GaAlSb$_{2}$ (space group R3m), antimony interstitial (Sb$_\text{i}$) by r2SCAN+rVV10 with HSE06 band edges => transition level above valence band (+1/0) 0.55 eV, transition level below conduction band (+1/0) 0.50 eV, transition level above valence band (0/-1) 0.59 eV, transition level below conduction band (0/-1) 0.46 eV
hexagonal lithium phosphide, copper in an interstitial position (Cu$_\text{i}$) by DD-RSH-CAM => transition level above valence band (+1/0) 1.65 eV, transition level below conduction band (+1/0) 0.04 eV